Interstitial Cl (Cl<sub>i</sub>) in Al<sub>2</sub>SiTe (I-42d) was studied in the study of a defect (r2SCAN, against HSE06's band edges), where its defect's formation energy in mid-gap, under the growth that favours it equals 2.62 eV and its interstitial's formation energy in mid-gap, from its element equals 0.15 eV.

Cu on Sr's site in BaSr2O3 (P-3m1) was studied in the study of a defect (r2SCAN, against HSE06's band edges), where its defect's formation energy in mid-gap, under the growth that favours it equals 1.89 eV and its defect's formation energy in mid-gap on its cheapest site, under the growth that favours it equals 1.89 eV.

An As substitutional on Te (AsTe) in MgZnTe<sub>2</sub> (P-4m2) was studied in the study of a defect (r2SCAN+rVV10, against HSE06's band edges, with one trapped carrier's self-interaction removed), where its defect's formation energy in mid-gap, under the growth that favours it equals 0.42 eV.

Interstitial N (N<sub>i</sub>) in Cd<sub>2</sub>GeAs<sub>4</sub> (Pnma) was studied in the study of a defect (r2SCAN, against HSE06's band edges), where its defect's formation energy in mid-gap, under the growth that favours it equals 3.44 eV and its interstitial's formation energy in mid-gap, from its element equals 2.41 eV.

An Al substitutional on Si (AlSi) in Cu<sub>2</sub>ZnSiTe<sub>3</sub>S (Cm) was studied in the study of a defect (r2SCAN, against HSE06's band edges), where its defect's formation energy in mid-gap, under the growth that favours it equals 0.23 eV and its defect's formation energy in mid-gap on its cheapest site, under the growth that favours it equals 0.23 eV.

Within the study of a defect (r2SCAN, against HSE06's band edges), interstitial Al (Al<sub>i</sub>) in Ca<sub>6</sub>Si<sub>2</sub>O (P2<sub>1</sub>/c) is found to have a defect's formation energy in mid-gap, under the growth that favours it of 2.43 eV and an interstitial's formation energy in mid-gap, from its element of 1.75 eV.

A N substitutional on O (NO) in Ca<sub>2</sub>Ga<sub>2</sub>O<sub>5</sub> (Ima2) was studied in the study of a defect (r2SCAN, against HSE06's band edges), where its defect's formation energy in mid-gap, under the growth that favours it equals 2.38 eV.

A Li substitutional on Cd (LiCd) in Cd<sub>3</sub>BeSe<sub>4</sub> (P-43m) was studied in the study of a defect (r2SCAN+rVV10, against HSE06's band edges, with one trapped carrier's self-interaction removed), where its defect's formation energy in mid-gap, under the growth that favours it equals 0.13 eV.